{"compound": "gallium zinc oxide (amorphous, 1 Ga per 1 Zn)", "system": "Zn atom (bonded to 4 O and 1 H; to 4 O without the defect; 2.11 Å from the defect) at interstitial H (charge -1; as H on metal; nearest metals Ga at 1.5 Å, Zn at 2.1 Å, Ga at 2.7 Å, Zn at 2.9 Å and Ga at 3.1 Å)", "method": "DFT (r2SCAN)", "remark": "such values missed their lab check; a learned potential made the glass; usually not the lowest form at this charge", "⁶⁷Zn C_Q [MHz]": -22.8, "EFG asymmetry parameter η": 0.66}